Computed values

Compound	Symmetry	System	Method	Remark	Result	expt.
NaLi2N3C3O3	Cm	-	DFT (PBEsol)	-	electron effective mass m* 0.68 m0	-
orthorhombic nickel germanide	Pnma	(100) face, 5.4 Å film	revPBE	-	electronic DOS in a window of about ±0.2 eV centered on the Fermi energy 0.674 states/eV per atom	-
trirutile cobalt tantalate	-	-	DFT (r2SCAN)	-	lattice parameter a 4.749 angstrom; c-axis length 9.137 angstrom	a = 4.73, c = 9.16 Å (trirutile)
IrWO5	Amm2	(110) surface, 6.8 Å film	DFT (r2SCAN)	doubtful: it includes the strain energy of another functional's geometry	E_surf 1.23 J/m^2	-
VGe2Sb	R3m	(11-20) face, 3.6 Å film	DFT (PBEsol)	-	WF 4.59 eV	-
Tl3NS3	R3m	-	DFT (LDA)	-	enthalpy of formation -0.07 eV per atom	-
CrMnTe2	P-3m1	(11-20) surface, 4.2 Å film	DFT (PBE)	-	WF 4.43 eV	-
rock-salt titanium monocarbide	Fm-3m	(110) face, 9.2 Å film	DFT (LDA)	-	calculated band gap Eg 0.00 eV	-
chalcopyrite magnesium germanium phosphide	-	-	DFT (PBE)	-	orientationally averaged effective hole mass (harmonic average) 0.277 m0	-
TaW2 intermetallic	P-3m1	(10-10) face, 11.8 Å film	DFT (PBE)	-	WF 4.17 eV	-
TaWS4	Pm	sheet, 1 layer	r2SCAN+D3(BJ)	-	enthalpy of formation -1.02 eV per atom	-
NiCuZn2	Pmmm	Co substituting for Cu, under -2.4% of biaxial strain in the (010) plane ({001} on the underlying tetragonal axes), 25% Co	DFT (r2SCAN)	doubtful: the average over energy may be far from the value at the Fermi level itself, and can even change the other way	electronic DOS in a window of about ±0.4 eV centered on the Fermi energy 0.383 states/eV per atom	-
SnPtS2Se2	P3m1	V_S^{0} center (next to 3 Pt), 24-atom cell, from the pure elements	r2SCAN+D3(BJ)	-	formation energy E_f 2.32 eV	-
MnS2	Pa-3	-	WC	-	electronic DOS in a window of about ±0.4 eV centered on the Fermi energy 0.620 states/eV per atom; spin polarization ratio near the Fermi energy -95.36 %; largest single-site spin moment (m_max) 1.103 μ_B	MnS2 (pyrite, Pa-3): ordered moment 5 μB (for Mn)
SnGeTe2	C2/m	(11-20) face, 6.5 Å film	DFT (LDA)	doubtful: it includes the strain energy of another functional's geometry	E_surf 0.64 J/m^2	-
Cd2SeTe	P3m1	(11-20) surface, 8.9 Å film	PBE0@PBE	-	calculated minimum vertical band gap 2.866 eV	-